Calculated properties

1. α-cristobalite SiO2(101) with 4.9 single silanols per nm², surface O atom (bonded to Si, and to W of the adsorbate; 0.1 Å above the adsorbate-free surface's top heavy atom) beside the adsorbed product of the step O-H* + WF6 → O-WF5* + HF, coverage 0.61 per nm²: r2SCAN ΔSCF on r2SCAN+rVV10 geometries (remark: its lab check passed, but had no case like this; the product may have lower forms) core-level O 1s binding energy (from the vacuum level of the adsorbate-free surface, calibrated to one measured line) 538.62 eV, core-level O 1s binding-energy shift (relative to the substrate's own line) 0.65 eV, initial-state part of the O 1s shift (relative to the substrate's own line) 1.34 eV, final-state (screening) part of the O 1s shift (relative to the substrate's own line) -0.69 eV
2. amorphous InGaZnO4, O atom (neighbours Ga at 1.81 Å (which has 4 O), In at 2.06 Å (4 O), In at 2.15 Å (6 O); 3.75 Å from the defect) at interstitial H (charge -1; as H on metal; nearest metals In at 1.9 Å, In at 2.2 Å, Ga at 2.6 Å, Ga at 2.6 Å and Zn at 2.8 Å): HSE06 ΔSCF on r2SCAN geometries (remark: not checked against measurements; a learned potential made the glass; usually not the lowest form at this charge; without the cell's charged background, about 0.2 eV higher per unit of positive charge) core-level O 1s binding-energy shift (relative to its element's mean in the defect-free film) -0.25 eV
3. monoclinic gallium oxide, nickel replacing gallium, charge -1, spin 1, on the Ga site with 6 O at a mean 2.00 Å, about Cs symmetry, nucleus: Ga with 4 O at 1.80 to 1.88 Å, 3.35 Å from the atom with the most spin, mean of 2 alike: DD-PBE0 on HSE06 geometries quadrupole coupling eQVzz/h of ⁶⁹Ga 19.3 MHz, net spin on the atom (in its Voronoi cell) 0.003 electrons
4. molybdenum disilicide (MoSi2) (I4/mmm), palladium replacing silicon: RPBE (remark: not checked against measurements) formation energy relative to that of Pd's most stable site (extreme Mo-rich limit, where a native defect costs no energy) 0.00 eV, formation energy relative to that of Pd's most stable site (extreme Si-rich limit, where a native defect costs no energy) 4.61 eV, formation energy relative to that of Pd's most stable site (chemical potentials midway between their two extremes) 0.59 eV
5. NiNbB2 (Pnma), crystal structure from r2SCAN, cell edges b, a, c in order of increasing length: LAK ballistic conductance per area (across the (111) plane) 0.340 ×10¹⁵ S/m²
6. alpha-Al2O3 (R-3c), C on O's site, charge +1, spin 1/2, about C1 symmetry, nucleus: Al with 6 O at 1.83 to 1.97 Å, 2.92 Å from the atom with the most spin: DFT-HSE06 (remark: this charge is never the stable one) quadrupole coupling eQVzz/h of ²⁷Al 4.99 MHz, field-gradient asymmetry η 0.71, net spin on the atom (in its Voronoi cell) 0.005 electrons, net s spin on the atom (in its PAW sphere) 0.002 electrons, net p spin on the atom (in its PAW sphere) 0.003 electrons, net d spin on the atom (in its PAW sphere) 0.001 electrons
7. amorphous indium gallium oxide with an atomic In:Ga ratio of 2:1, O atom (neighbours Ga at 1.84 Å (which has 4 O), In at 2.13 Å (5 O), In at 2.23 Å (5 O); 2.42 Å from the defect) at interstitial H (charge -1; as H on metal; nearest metals In at 1.9 Å, In at 2.0 Å, In at 2.4 Å, Ga at 2.7 Å and Ga at 3.2 Å): HSE06 ΔSCF on r2SCAN geometries (remark: not checked against measurements; a learned potential made the glass; usually not the lowest form at this charge; without the cell's charged background, about 0.2 eV higher per unit of positive charge) core-level O 1s binding-energy shift (relative to its element's mean in the defect-free film) -0.91 eV
8. silicon-I, substitutional yttrium atom, charge 0, spin 1/2, about C1 symmetry, nucleus: Si with 3 Si at 2.32 to 2.35 Å and 1 Y at 2.80 Å, part of the defect and with the most spin: r2SCAN on HSE06 geometries (remark: sensitive to the k-mesh) net spin on the atom (in its Voronoi cell) 0.317 electrons
9. non-crystalline In–Ga–Zn oxide with [In]:[Ga]:[Zn] = 3:1:2, O atom (neighbours Ga at 1.90 Å (which has 5 O), Zn at 1.91 Å (5 O), In at 2.08 Å (5 O); 2.57 Å from the defect) at an O vacancy (charge +2; the missing O was bonded to 3 In and 1 Zn; nearest metals In at 2.4 Å, In at 2.5 Å, In at 2.6 Å, Zn at 2.8 Å and In at 3.5 Å): LAK ΔSCF on r2SCAN geometries (remark: not checked against measurements; a learned potential made the glass; without the cell's charged background, about 0.2 eV higher per unit of positive charge) core-level O 1s binding-energy shift (relative to its element's mean in the defect-free film) 0.04 eV
10. bixbyite indium oxide, platinum replacing indium, S6 site of the In sublattice, net charge +1, ignoring scattering by free electrons and holes: r2SCAN + T-matrix and Boltzmann transport (remark: this method missed its lab check on dopants that give free carriers; the defect's scattering is probably a little low) lattice thermal conductivity at 300 K (1e17 defects/cm³) 13.4 W/(m K), lattice thermal conductivity at 300 K (1e18 defects/cm³) 13.4 W/(m K), lattice thermal conductivity at 300 K (1e19 defects/cm³) 13.3 W/(m K), lattice thermal conductivity at 300 K (1e20 defects/cm³) 12.6 W/(m K), lattice thermal conductivity at 300 K (1e21 defects/cm³) 9.07 W/(m K)
11. Pca2₁ HfO2 with Zr on 50% of cation sites, the dopants filling neighbouring cation planes one after another along b, stress-free conditions, Hf16Zr16O64 computational cell, 32 formula units reversing polarization by the lowest-barrier unconstrained path located: HSE06 on r2SCAN+rVV10 geometries (remark: not checked against measurements) switching barrier 69.6 meV per formula unit
12. polar orthorhombic (Pca21) Hf0.5Zr0.5O2 with Be on 3.12% of the cation sites and compensating vacancies on 1.56% of the O sites, (001) film at -2% biaxial strain, one quasi-random Zr16Hf15BeO63 cell: r2SCAN+rVV10 mean Born effective charge of Be 2.02 e, mean Born effective charge of Hf 5.23 e, mean Born effective charge of Zr 5.31 e, mean Born effective charge of O -2.62 e